Calculated properties

Compound & Space group & Functional & Remark & Formation energy [eV per atom] \\
\hline
trigonal AlPd$_{6}$La$_{2}$ & P$\bar{3}$m1 & HSE06 & doubtful: it includes the strain energy of another functional's geometry & -1.05 \\